Computed values

Q: What does HSE06@PBE give for H2SeO4 in P2_12_12_1, No. 19 (+1% uniaxial strain along [010], other dimensions held)?
A: The theoretical band gap is 5.67 eV.

Q: What does TPSS give for TiV2MoN4 in P3m1, No. 156 (P3m1 order with 4% unlike pairs)?
A: The theoretical band gap is 0.00 eV.

Task: estimate the HSE06@PBE result for As2SiWO8 in Pm, No. 6.
Answer: theoretical band gap 3.68 eV

Q: What does revPBE give for Ag2CaO2 in C2/c, No. 15 (on the lattice of Ag2PbO2)?
A: The theoretical band gap is 1.29 eV.

Task: estimate the MS2 result for PdNi3Ge2Si2 in Pm, No. 6.
Answer: theoretical band gap 0.00 eV

Task: estimate the HSE06@PBE result for Na3RbF4 in Imma, No. 74 (Imma order with 50% unlike pairs).
Answer: theoretical band gap 6.84 eV

Task: estimate the DFT (LDA) result for MgAuGa in P-62m, No. 189.
Answer: theoretical band gap 0.00 eV

In the lab, SrSnO3 (orthorhombic perovskite, Pnma) shows a band gap of 4.27 eV (indirect).
Task: estimate the HSE03 result for SrSnO3 in Imma, No. 74.
Answer: theoretical band gap 3.20 eV

Q: What does MS2 give for BaBiO3 in P2_1/c, No. 14 (on the lattice of SrBiO3)?
A: The theoretical band gap is 0.16 eV.

Q: What does DFT (LDA) give for InAlSb2 in P3m1, No. 156 (+2% uniaxial strain along [11-20])?
A: The theoretical band gap is 0.38 eV.

Task: estimate the DFT-PBE result for Nb5C2N3 in R-3m, No. 166 (+3% biaxial strain in the (10-10) plane).
Answer: theoretical band gap 0.00 eV

Q: What does PBE0@PBE give for LiAgClBr in P4/mmm, No. 123 (+2.4% biaxial strain in the (100) plane, other dimensions held)?
A: The theoretical band gap is 3.38 eV.